At the HISS level, an interstitial Ca atom (Ca_i) in Si-I (spin-polarized, total moment 1 μB at charge state +1 and 2 μB at charge state 0) (remark: the spin is unsure; depends on the cell's size; this method missed its lab check) shows a (1+/0) CTL above the VBM of 1.38 eV and a (1+/0) CTL below the CBM of 0.04 eV.
According to DLPNO-CCSD(T)/CBS//B3LYP-D4 plus ωB97M-V/SMD solvation, the aqueous cleavage of the Si-N bond of Si(NH2)2F-NHSiH3 (a cluster model of silicon nitride) by HF2⁻ (2 further explicit waters, etchant at 1 mol/L, associative path) (remark: this method missed its lab check; probably overstates the barrier, as another protonated group would leave first; ωB97M-V's Si-N barriers are far below those from measured etch rates) has a ΔG‡ at 25 °C (maximum rise in G from the reactants or any prior minimum) of 61.0 kJ/mol and a log10 of the Eyring rate constant per bond (s⁻¹) at 25 °C and 1 M etchant of 2.1.
At the r²SCAN+SOC + Boltzmann transport with a constant relaxation time level, C11b CuHf2 (r2SCAN-relaxed structure) (remark: the same calculation in r2SCAN missed its lab check on Hall coefficients for a constant mean free path; a component's sign depends on the scattering that is assumed) shows an ordinary RH (B ∥ a, B → 0, 295 K) of 2.64 ×10⁻¹⁰ m³/C, a RH (ordinary, B → 0, B ∥ c, T = 295 K, negative if electron-like) of -0.063 ×10⁻¹⁰ m³/C and a directional mean of the ordinary Hall coefficient for ωcτ ≪ 1 at 295 K (RH < 0 for electrons) of 1.74 ×10⁻¹⁰ m³/C.
According to r²SCAN+rVV10//rev-vdW-DF2, the reaction RhO(CH2CHCHCH2)* → RhO* + CH2CHCHCH2* on Rh(211) (remark: this method puts whole depositions too far uphill; the slab's lower magnetic state isn't used) has a surface reaction energy ΔE, each adsorbate in its own cell of -0.48 eV.
At the HSE06 on r²SCAN geometries level, an O atom (bonded to 2 In and 2 Zn; 2.79 Å from the defect) at an O vacancy holding two H (charge +2; as one H on metal and a hydroxyl; the missing O was bonded to 2 In and 1 Zn; nearest metals Zn at 1.9 Å, In at 2.0 Å, In at 2.3 Å, In at 3.2 Å and In at 3.4 Å) in amorphous In-Zn-O with In:Zn = 1:1 (remark: such values missed their lab check; a learned potential made the glass; the sign means little, as η is near 1) shows a ¹⁷O quadrupolar coupling constant C_Q of 2.77 MHz.
At the harmonic transition-state theory on RPBE//rev-vdW-DF2 level, cleavage of a bond to H in SiH3OCH(CH2N(CH3)2)(CH3)* forming SiH2OCH(CH2N(CH3)2)(CH3)* and H* on NiSi(111) terminated by a mixed Ni/Si layer (remark: the saddle has no imaginary mode on a rigid slab; it probably has a faster way to split; DFT didn't follow the whole path) shows a log₁₀(k_−1/s⁻¹), reverse step, per site with θ = 1 for each reacting adsorbate, T = 300 °C of 0.9 and a reactive sticking coefficient at 300 °C (log10) of -14.7.
According to scalar-relativistic r²SCAN, an isolated pair of neutral Xe and Cs atoms (lowest electronic state found, the interaction energy over the bare nuclei's repulsion) (remark: not checked against measurements) has a screening function at an interatomic distance of 3.75 Å of 7.25e-06 and a screening function at an interatomic distance of 4 Å of 3.68e-06.
According to PBEsol ΔSCF on r²SCAN+rVV10 geometries, a surface O atom (bonded to Zr, and to Hf of the adsorbate; 0.4 Å above the adsorbate-free surface's top heavy atom) beside the adsorbed product of the step O-H* + O-Hf(C5H5)(NMe2)2* → (O)2Hf(C5H5)(NMe2)* + HNMe2 (earlier: HfCp(NMe2)3 binds at O-H and loses NMe2 as HNMe2) on hydroxylated monoclinic ZrO2(-111), with 4.5 bridging OH per nm² (coverage 0.75 per nm²) (remark: its lab check passed, but had no case like this; the product may have lower forms) has an O 1s core ionization energy (relative to the vacuum level of the surface with no adsorbate, calibrated using one experimental peak) of 534.42 eV and a ΔBE(O 1s) vs. the substrate peak of -0.41 eV.
At the HSE06 (relaxed in HSE06) level, nitrogen substituting for oxygen in amorphous InGaZnO4 with a low density of 4.75 g/cm³ (parent site O, CN = 3: Ga (1.81 Å), In (2.05 Å), In (2.21 Å)) (remark: a learned potential made the glass; not checked against measurements, and a related check on crystals missed; the RPA puts such levels lower in energy; one site in one model; may include the glass's own relaxation) shows a (1+/1-) CTL below the CBM of 1.28 eV.
At the RPBE//r²SCAN+rVV10 level, the etch step *Mg + *OH + HBr(g) → *Mg-Br + H2O(g) (HBr turning OH into H2O) on hydroxylated MgO(111), with 13.1 bridging OH per nm² (cell area 0.91 nm²) (remark: not checked against measurements) shows a reaction energy ΔEr (free reactants → free products) of -0.29 eV.
According to r²SCAN ΔSCF, an In atom (neighbours O at 2.12, 2.22, 2.23, 2.24 and 2.60 Å; H at 1.87 Å; nearest metal Zn at 3.36 Å; 1.87 Å from the defect) at interstitial H (charge -1; as H on metal; nearest metals In at 1.9 Å, In at 1.9 Å, Zn at 3.5 Å, Zn at 3.5 Å and In at 3.6 Å) in amorphous indium gallium zinc oxide with an atomic ratio of In:Ga:Zn = 4:2:3 (remark: not checked against measurements; a learned potential made the glass; usually not the lowest form at this charge; includes a lasting rearrangement of the glass; without the cell's charged background, about 0.2 eV higher per unit of positive charge) has a XPS chemical shift ΔEb of the In 3d level relative to its mean in the defect-free film of 0.23 eV.
According to HISS, Cu on the Hf site (Cu_Hf) in monoclinic HfO2 (space group P21/c) (μ_tot(q = -1) = 2 μB, μ_tot(q = -2) = 1 μB, q = -2 in a metastable atomic configuration) (remark: the spin is unsure; such values missed their lab check) has an emission bandwidth at 0 K for electron capture by a center of charge -1 of 0.55 eV.
At the scalar-relativistic MP2 level, an isolated system of one neutral sodium atom and one neutral selenium atom (lowest electronic state found, classical scattering, repulsive part of the potential, vs. center-of-mass energy) (remark: not checked against measurements) shows a momentum-transfer cross section at 100 eV of 2.96 Å², a momentum-transfer cross section at 300 eV of 1.74 Å², a momentum-transfer cross section at 1000 eV of 0.859 Å² and a momentum-transfer cross section at 3000 eV of 0.390 Å².
At the r²SCAN+SOC + Boltzmann transport with a constant mean free path level, B2 HfRh (r2SCAN-relaxed structure) (remark: not checked against measurements; the lattice has imaginary phonons at 295 K in one or more functionals) shows a transverse Lorentz-force magnetoresistance Δρ/ρ (mean over three axes, B × MFP = 100 T nm) of 0.59 %, a transverse Lorentz-force magnetoresistance Δρ/ρ (mean over three axes, B × MFP = 1000 T nm) of 20 %, a longitudinal orbital magnetoresistance Δρ/ρ at Bℓ = 100 T nm, averaged over three axes of 0.23 % and a longitudinal orbital magnetoresistance Δρ/ρ at Bℓ = 1000 T nm, averaged over three axes of 8.6 %.
At the r2SCAN level, Bi on Si's site in β-Si3N4 (space group P63/m) (in its lowest form at each charge) (remark: the supercell may bias an open shell's anisotropy; not checked against measurements) shows a dE_f/dε_∥ ((001) biaxial strain, tension positive, charge state -2, EF = E_VBM) of -424 meV/%, a lowest slope of formation energy vs. tensile strain among defect orientations, uniaxial stress along [100], charge -2, Fermi level at the valence band maximum of -275 meV/% and an upper limit over orientations of the formation energy vs. tensile strain slope, uniaxial stress along [100], charge -2, Fermi energy at the valence band edge of -4 meV/%.
At the RPBE//r²SCAN+rVV10 level, the reaction SiHCl3(g) → SiHCl2* + Cl* (dissociative adsorption; the two halves go to the two atoms of one dimer) at whichever two nearby dimer atoms give the lowest path (bare Ge and bare Ge) on clean Si(001)-2×1, with its top layer of Ge (2.36 nm² cell) (remark: not checked against measurements) shows a binding energy before reaction (negative if bound) of 0.15 eV and a reaction energy ΔE, separated reactants → product of -0.68 eV.
According to r²SCAN-D4//ωB97X-D3(BJ), gaseous WF5(NEt2) (name: (diethylamido)pentafluorotungsten) (remark: not checked against measurements; the ion is at best metastable) has an adiabatic ionisation energy of 8.77 eV.
At the TASK level, V_O plus 2 N replacing 2 neighboring O, near the a-HfO2/a-InGaZn4O7 heterointerface (0.6 angstroms inside the InGaZn4O7 (amorphous) from interface 1) (remark: one site in one model; one charge is only metastable; the glass itself may hold the carrier; includes a wider rearrangement of the stack; the same calculation in HSE06 missed its lab check) shows a thermodynamic charge-state transition energy (0/-2) measured from the valence band top of amorphous InGaZn4O7 of 3.05 eV.
At the r2SCAN level, an O atom (bonded to 3 Ga at 1.85 to 2.00 Å) (the lower in coupling of 2 such) in Ga2O3 in the amorphous state (no defects, quench #3) (remark: such values missed their lab check; a learned potential made the glass) shows a ¹⁷O quadrupolar coupling constant C_Q of 5.63 MHz and an asymmetry parameter η of the electric field gradient tensor of 0.17.
According to r²SCAN+rVV10, Hf0.5Zr0.5O2 in the tetragonal P42/nmc structure with Ca replacing 9.38% of the cations, charge-balanced by vacancies on 4.69% of the O sites (fully relaxed, single Zr15Hf14Ca3O61 SQS) (remark: the tetragonal cell is distorted, and is tetragonal only on average; nearer to cubic than to tetragonal) has an average Born effective charge of Ca of 2.53 e, an average Born effective charge of Hf of 5.22 e, an average Born effective charge of Zr of 5.29 e and an average Born effective charge of O of -2.62 e.
At the rev-vdW-DF2//r²SCAN+rVV10 level, the ligand transfer O* + SOCl2 → O-SOCl* + Cl*, which hands Cl to a top Ti atom (originally bonded to 5 O) on bare rutile TiO2(110) (1.15 nm² cell) (remark: not checked against measurements; sensitive to the slab's thickness) shows an initial-state adsorption energy E_ads (negative values indicate binding) of -0.84 eV and a ΔE_rxn (separated reactants → product) of -1.72 eV.
According to scalar-relativistic r²SCAN, an isolated system of one neutral helium atom and one neutral silver atom (lowest state found, repulsive part of V(R), classical collision of moving He with stationary Ag, lab-frame projectile energy) (remark: not checked against measurements) has a nuclear stopping cross-section εn at an incident energy of 104 eV of 11.2 eV Å², a nuclear stopping cross-section εn at an incident energy of 311 eV of 17.3 eV Å², a nuclear stopping cross-section εn at an incident energy of 1037 eV of 24.4 eV Å² and a nuclear stopping cross-section εn at an incident energy of 3111 eV of 26.6 eV Å².
At the r²SCAN+rVV10 level, atomic S adsorbed on bare Ir(111) (coverage 0.98 per nm²) shows a deformation energy of the surface of 0.18 eV, an interaction energy of the deformed adsorbate and surface of -5.83 eV, a nonlocal correlation contribution to the adsorption energy (dispersion) of -0.22 eV, a ΔZPE_ads of 0.06 eV and a highest-frequency harmonic mode of the adsorbate of 391 cm⁻¹.
At the RPBE + Boltzmann transport level, magnesium nickel phosphide (Mg2Ni3P) (space group R-3m) (remark: the same calculation in r2SCAN missed its lab check) shows an electron mean free path λ along a at 295 K, from the ρλ product and the phonon-limited resistivity of 5.52 nm, a c-axis electron mean free path at 295 K, ρλ/ρph of 5.68 nm, an electron mean free path along [100], weighted by contribution to the current, at 295 K of 6.48 nm and a λe along c (current-weighted, T = 295 K) of 6.11 nm.
According to r2SCAN, Cr on the Li site (Cr_Li) in ferroelectric LiNbO3 (space group R3c) has an unpaired electron count at charge +5 of 0.0, an unpaired electron count at charge +4 of 1, an unpaired electron count at charge +3 of 2, an unpaired electron count at charge +2 of 3, an unpaired electron count at charge +1 of 2 and a Cr site-projected magnetic moment inside the PAW augmentation sphere, defect charge +4 of 1.09 μB.
At the ωB97M(2) with measured sublimation enthalpies and rev-vdW-DF2's formation energy of the solid level, the reaction 3 Ir(EtCp)(cod)(g) + 5/2 Si2H6(g) → Ir3Si5(s) + 3 cyclo[C(CHCH3)CHCHCHCH](g) + 3 CHCCCH(g) + 6 C2H2(g) + 18 H2(g) (cod: 1,5-cyclooctadiene) (remark: the same calculation in ωB97M-V missed its lab check) shows a ΔH(298 K) of reaction of 26.72 eV.
At the r²SCAN+rVV10 level, vacancy-compensated Gd-doped Pca2₁ ZrO2, Gd on 12.5% of cation sites and vacancies on 3.12% of O sites ((111) film, 0% biaxial strain, Zr28Gd4O62 SQS cell, single domain, axis 1 = long axis, axis 3 ∥ P (fluorite reference)) (remark: a more distorted form of the stress-free polar phase is lower; functionals disagree widely) shows an electronic (clamped-ion) part of the piezoelectric coefficient e33 of 0.54 C/m² and an ion-relaxation contribution to e33 of -1.52 C/m².
According to PBEsol with spin-orbit coupling, an α-In2Se3-type monolayer of Ga2S3 (relaxed from a polar start, fourfold metal below and sixfold above) (remark: not checked against measurements) has a computed band-gap energy of 1.75 eV.
According to r²SCAN + harmonic transition-state theory, V_O near the a-SiO2/β-Ga2O3(-201) interface (1.0 Å into the β-Ga2O3 from interface 1, total charge +1, reaction: H in the O vacancy → the vacancy + H on a nearby anion) (remark: one path at one site in one model; only H's modes are counted; no tunnelling; not checked against measurements) has a deuterium kinetic isotope effect (kH/kD) on the forward rate constant at 125 °C of 1.7, a deuterium kinetic isotope effect (kH/kD) on the forward rate constant at 400 °C of 1.5, a factor by which the reverse reaction is faster with hydrogen than with deuterium at 125 °C of 4.2 and a factor by which the reverse reaction is faster with hydrogen than with deuterium at 400 °C of 2.5.
According to DD-PBE0 + transition-state theory with r²SCAN prefactors, oxygen vacancy (V_O) in amorphous indium zinc oxide with In:Zn = 1:3 (averaged over samples) (remark: a learned potential made the glass; not checked against measurements) has an Ea of defect diffusion in charge state +2, 100–400 °C of 1.27 eV.
At the ωB97M-V//ωB97X-D3(BJ) level, the gas-phase dissociation Ir(C5Me5)(C2H4)2⁺ → Ir(C5Me5)(C2H4) + C2H4⁺ (remark: not checked against measurements) shows a dissociation energy (T = 0 K) of 5.86 eV.
According to LAK + defect scattering theory, substitutional Mg (Mg_Au) in Au (space group Fm-3m) (remark: spin-orbit coupling would change it) has a residual resistivity increase per at.% of defects, dilute limit of 1.32 μΩ cm per at.%.